According to r²SCAN, Sc4GaS2 (Cmcm) has a states at the Fermi level of 0.63 per eV per atom. At the r2SCAN+rVV10 level, KHg₂F₆ (potassium mercury fluoride) (C2/m) shows a states at the Fermi level of 0.29 per eV per atom.